## layer of atomic H on the Ir(111) surface, H coverage of 15.5 atoms/nm²
RPBE on rescaled rev-vdW-DF2 geometries results
remark: the same calculation in rev-vdW-DF2 missed its lab check on pure metals
mean adsorption energy per H atom (H taken from gaseous ½ H2, negative if exothermic): -0.24 eV

## gaseous Mo(C6H6)2, from the crystal with space group Pa-3, 4 formula units per primitive cell, hypothetical packing copied from the Cr analogue
rev-vdW-DF2 results
electric dipole moment: 0.00 D
lowest harmonic wavenumber: 34 1/cm
mean Mo–C bond distance: 2.278 Å

## NiCl⁺ + H + 2e⁻ channel in electron ionization of gaseous NiHCl
ωB97M-V//ωB97X-D3(BJ) results
remark: not checked against measurements
thermodynamic threshold (T = 0 K): 11.56 eV

## graphite(0001) slab, one impact of a neutral 56 eV Ar atom, incident along the normal, aimed at a point 0.1 Å from the highest C atom, on a line that passes 0.10 Å from C at the top and 1.36 Å from C at the top, slab at 0 K, at the moment of the greatest force on the projectile
r²SCAN molecular dynamics results
remark: the total energy wasn't well conserved; one trajectory, not a mean
projectile kinetic energy: 24.30 eV